Simulation summary

GaVO4 [Cmcm] / hybrid DFT (HSE06) / magnetization M 0.0 μB/atom
La2ScZr4S10 [Cm] / DFT (r2SCAN) / magnetization M 0.0 μB/atom